formula  symmetry  case  method  remark  ballistic Landauer conductance [G₀]  area-normalized ballistic conductance [×10¹⁵ S/m²]  specific ballistic conductance (G/A) divided by its bulk value  σ/σ_bulk (same constant τ)
Mo2N  I41/amd  free-standing 0.55 nm diameter [110] nanowire, 12 atoms per repeat, as Mo8N4, 300 K, current along the wire  PBEsol + non-self-consistent spin-orbit coupling on rescaled r2SCAN geometries  not checked against measurements; partly reconstructed from the ideal cut; functionals differ widely on its moments; its moments gain little, and may vanish with more k-points; gapped, so only thermal carriers conduct and the value is very unsure  0.422  0.139  0.151  0.0376